Computed values

compound	symmetry	system	functional	remark	result	measured
Nb3ReSe8	-	W atom occupying a Nb lattice site (site 3 of 3) in a sheet, on 1 of 9 sublattice sites	DFT (r2SCAN)	-	near-Fermi-level density of states (DOS, window half-width ≈ 0.4 eV) 0.338 states/eV per atom; spin polarization near EF 8.17 %; net magnetic moment of the simulation cell (spin only) 1.03 μB; maximum local spin moment 0.368 μB	-
cubic WRu12	Im-3	-	DFT (PBEsol)	-	VRH Poisson's ratio 0.374; polycrystalline P-wave velocity 5.820 km/s; transverse elastic wave velocity in the polycrystal 2.610 km/s; θD^el 363.6 K	-
monoclinic Mg3Lu4Co2	P2/m	-	PET-OMat-S (machine-learned potential)	-	B0 48 GPa	-
triclinic MgGeF4	P1	-	rVV10	-	directionally averaged hole effective mass (harmonic mean) 3.017 m_e; Hill shear modulus 12.18 GPa; VRH Young's modulus 32.01 GPa; VRH Poisson's ratio 0.315	-
MgBi2O6	P42/mnm	Mo substituting for Mg, 1 in 4	DFT (PBEsol)	-	calculated energy of the lowest unoccupied state relative to the highest occupied state 0.000 eV	-
(11-20) rhombohedral Li3CuCl4 surface	R3m	9.5 Å slab	HISS	-	calculated Eg (direct) 4.827 eV	-
MgAl2Se4	P-42m	neutral Al-on-Mg antisite, 28-atom cell	DFT (r2SCAN)	-	mean radial displacement of the defect's first coordination shell (positive outward) -0.125 Å; maximum change in position of a host atom 0.133 Å	-
monoclinic Rb2Cu2Mn2TeS3	C2	-	DFT (r2SCAN)	not the ground state; doubtful	directionally averaged hole effective mass (harmonic mean) 0.687 m_e	-
La2Pt2GaGe5	Amm2	-	SevenNet-l3i5 (machine-learned potential)	-	Hill shear modulus 19.93 GPa; VRH Young's modulus 55.99 GPa; maximum phonon frequency at Γ (simulation cell) 246.9 cm-1; energy of mixing ΔE_mix (reference states: LaPtGa3 and LaPtGe3, both in space group I4mm) -8.909 meV/atom; VRH Poisson's ratio 0.404; polycrystalline P-wave velocity 3.748 km/s	-
tetragonal NbRu3Si2	P4/mmm	-	r2SCAN-L	doubtful	near-Fermi-level density of states (DOS, window half-width ≈ 0.4 eV) 0.545 states/eV per atom	-
(100) tetragonal ordered In0.5Ga0.5As surface	P-4m2	18.7 Å slab	hybrid DFT (HSE06)	-	avg. NN distance rNN 2.523 Å; height difference between the highest and lowest nuclei in the film 17.27 Å; shortest interatomic distance d_min 2.440 Å	-
cubic Mg2GeO4	Fd-3m	Bi atom occupying a Ge lattice site, on 1 of 8 sublattice sites	DFT (PBEsol)	-	calculated width of the largest electronic gap close to EF 1.649 eV; calculated energy of the lowest unoccupied state relative to the highest occupied state 0.112 eV	Mg2GeO4 (spinel, Fd-3m): optical gap = 5.1 eV (film, spectroscopic ellipsometry)